First-principles data

crystal & space group & method & density of states within about 0.4 eV of the Fermi level [states/eV per atom] \\
\hline
Au₂CuSn₃ & R3̄c, rhombohedral & rMS-RPBEl & 0.347 \\